Compound, Space group, System, Theory, Average electron effective mass [m0]
SbBO3, P-1, "sheet, 1 layer", r²SCAN+D3(BJ), 1.16